First-principles data

compound & symmetry & case & functional & calculated E$_{gap}$ [eV] \\
\hline
rhombohedral barium platinum gallium oxide Ba$_2$PtGaO$_6$ & R$\bar{3}$m & - & DFT-HSE06 & 0.7 \\
cubic yttrium nickel antimonide YNiSb & F$\bar{4}$3m & geometry: r2SCAN & G0W0@r²SCAN & 0.6 \\